At the LAK on r2SCAN geometries level, an H atom (neighbours Ga at 1.65 Å (which has 3 O), Zn at 1.75 Å (3 O); nearest O at 2.78 and 2.82 Å) at an O vacancy holding one H (charge +1; as H on metal; the missing O was bonded to 2 Ga and 1 Zn; nearest metals Ga at 1.8 Å, Zn at 1.8 Å, Ga at 2.9 Å, Zn at 3.8 Å and Ga at 3.9 Å) in amorphous-phase InGaZnO4 (remark: such values missed their lab check, which had only other elements; a learned potential made the glass) shows a nuclear quadrupole coupling constant C_Q of ²H of 0.072 MHz and an EFG asymmetry parameter η of 0.28.